First-principles data

* TiSiC2 in Ima2: GGA-PBEsol (remark: doubtful) static k value 20
* MgH4ZnO4 in P2/m, +1.2% biaxial strain in the (100) plane: PBE+D3(BJ) static k value 8